First-principles data

r²SCAN run on Cu3Sn (P63/mmc) finished: density = 9.15 g/cc, formation energy with respect to competing phases = 26 meV atom⁻¹, cohesion energy = 3.71 eV per atom, N(EF) = 0.24 per eV per atom; vs lab value: Cu3Sn (phase not stated): density 8.9 g/cm³ (298 K)
r²SCAN run on CuAgP4 (P21/c), temperature: 300 finished: phonon thermal conductivity along the c axis at room temperature from r2SCAN Boltzmann transport calculations = 1.25 W m⁻¹ K⁻¹